r2SCAN on HSE06 geometries gives a vacancy–Mg defect pair (V(N)–Mg(B)) in zinc-blende BN (charge -1, spin 1/2, about Cs symmetry, nucleus: B with 4 N at 1.56 Å, 2.46 Å from the atom with the most spin) a nuclear quadrupole coupling constant of ¹¹B of -0.10 MHz and a N↑ − N↓ in the atom's Voronoi cell of 0.013 electrons.